Simulation summary

## GaSc₃N₄ in Imma
LDA (VWN) results
remark: doubtful: it includes the strain energy of another functional's geometry
energy relative to the ordered P4/mmm structure: 0.683 meV atom⁻¹

## SnPbS₂ in Fd3̄m
HSEsol results
remark: doubtful: it includes the strain energy of another functional's geometry
energy relative to the ordered P4/mmm structure: 6.308 meV atom⁻¹